Simulation summary

In-Ga-Zn oxide (amorphous, 2:1:2 metal atomic ratio), Zn atom (with a share of the trapped electrons; neighbours O at 1.91, 2.03, 2.18 and 2.34 Å; nearest metal Zn at 2.44 Å; 2.59 Å from the defect) at interstitial H (charge -1; as a hydroxyl; nearest metals Zn at 2.6 Å, In at 2.6 Å, In at 2.9 Å, In at 2.9 Å and In at 3.0 Å)
functional: r²SCAN
remark: not checked against measurements; a learned potential made the glass; it may ionize in a larger cell; metals trap two of the electrons, and in HSE06 such forms are almost never as stable as charge +1; without the cell's charged background, about 0.2 eV higher per unit of positive charge; with the core hole its sign may differ
initial-state Zn 1s binding-energy shift (relative to its element's mean in the defect-free film): 0.33 eV
initial-state Zn 1s binding-energy shift (relative to the same atom without the defect): 0.23 eV

amorphous Ga-Zn oxide (Ga:Zn = 1:1), Zn atom (bonded to 4 O; 2.35 Å from the defect) at interstitial H (charge -1; as H on metal; nearest metals Zn at 1.7 Å, Zn at 1.8 Å, Zn at 2.3 Å, Zn at 2.4 Å and Zn at 2.7 Å)
functional: r²SCAN
remark: not checked against measurements; a learned potential made the glass; usually not the lowest form at this charge; includes a lasting rearrangement of the glass; without the cell's charged background, about 0.2 eV higher per unit of positive charge; with the core hole its sign may differ
initial-state Zn 1s binding-energy shift (relative to its element's mean in the defect-free film): 0.17 eV
initial-state Zn 1s binding-energy shift (relative to the same atom without the defect): 0.27 eV

amorphous Ga-Zn oxide (Ga:Zn = 1:2), Zn atom (bonded to 4 O; 3.33 Å from the defect) at an O vacancy holding one H (charge +1; as H on metal; the missing O was bonded to 4 Zn; nearest metals Zn at 1.7 Å, Zn at 1.9 Å, Zn at 2.1 Å, Zn at 2.4 Å and Zn at 3.4 Å)
functional: r²SCAN
remark: not checked against measurements; a learned potential made the glass; without the cell's charged background, about 0.2 eV higher per unit of positive charge; with the core hole its sign may differ
initial-state Zn 1s binding-energy shift (relative to its element's mean in the defect-free film): -0.10 eV
initial-state Zn 1s binding-energy shift (relative to the same atom without the defect): -0.10 eV

a-InGaZnO4 model prepared by cooling at 3 K/ps, Zn atom (bonded to 4 O; 3.24 Å from the defect) at an O vacancy holding one H (charge -1; as H on metal; the missing O was bonded to 3 Ga; nearest metals Ga at 1.7 Å, Ga at 2.0 Å, Ga at 2.2 Å, Ga at 3.0 Å and Zn at 3.3 Å)
functional: r²SCAN
remark: not checked against measurements; a learned potential made the glass; metals trap two of the electrons, and in HSE06 such forms are almost never as stable as charge +1; without the cell's charged background, about 0.2 eV higher per unit of positive charge; with the core hole its sign may differ
initial-state Zn 1s binding-energy shift (relative to its element's mean in the defect-free film): -0.59 eV
initial-state Zn 1s binding-energy shift (relative to the same atom without the defect): 0.00 eV

a-GaZnO (Ga:Zn = 1:5), Zn atom (bonded to 4 O; 3.88 Å from the defect) at interstitial H (charge -1; as H on metal; nearest metals Zn at 1.6 Å, Ga at 2.6 Å, Zn at 2.7 Å, Zn at 3.0 Å and Ga at 3.0 Å)
functional: r²SCAN
remark: not checked against measurements; a learned potential made the glass; usually not the lowest form at this charge; includes a lasting rearrangement of the glass; without the cell's charged background, about 0.2 eV higher per unit of positive charge; with the core hole its sign may differ
initial-state Zn 1s binding-energy shift (relative to its element's mean in the defect-free film): -0.08 eV
initial-state Zn 1s binding-energy shift (relative to the same atom without the defect): -0.18 eV

In-Ga-Zn oxide (amorphous, 1:3:6 metal atomic ratio), Zn atom (bonded to 4 O; 3.96 Å from the defect) at an O vacancy holding one H (charge +1; as H on metal; the missing O was bonded to 1 Ga and 2 Zn; nearest metals Zn at 1.8 Å, Ga at 1.8 Å, Ga at 2.8 Å, Zn at 2.9 Å and Zn at 3.4 Å)
functional: r²SCAN
remark: not checked against measurements; a learned potential made the glass; without the cell's charged background, about 0.2 eV higher per unit of positive charge; with the core hole its sign may differ
initial-state Zn 1s binding-energy shift (relative to its element's mean in the defect-free film): 0.39 eV
initial-state Zn 1s binding-energy shift (relative to the same atom without the defect): 0.04 eV

amorphous In-Zn oxide (In:Zn = 1:5), Zn atom (bonded to 3 O; 3.05 Å from the defect) at an O vacancy (charge 0; the missing O was bonded to 1 In and 3 Zn; nearest metals Zn at 1.7 Å, Zn at 1.9 Å, Zn at 2.0 Å, In at 2.6 Å and Zn at 3.1 Å)
functional: r²SCAN
remark: not checked against measurements; a learned potential made the glass; it may ionize in a larger cell; with the core hole its sign may differ
initial-state Zn 1s binding-energy shift (relative to its element's mean in the defect-free film): 0.79 eV
initial-state Zn 1s binding-energy shift (relative to the same atom without the defect): -0.06 eV

amorphous In-Zn oxide (In:Zn = 1:3), Zn atom (bonded to 5 O; 3.99 Å from the defect) at interstitial H (charge -1; as H on metal; nearest metals Zn at 1.5 Å, Zn at 1.8 Å, Zn at 2.1 Å, Zn at 2.7 Å and Zn at 3.1 Å)
functional: r²SCAN
remark: not checked against measurements; a learned potential made the glass; usually not the lowest form at this charge; without the cell's charged background, about 0.2 eV higher per unit of positive charge; with the core hole its sign may differ
initial-state Zn 1s binding-energy shift (relative to its element's mean in the defect-free film): 0.17 eV
initial-state Zn 1s binding-energy shift (relative to the same atom without the defect): 0.09 eV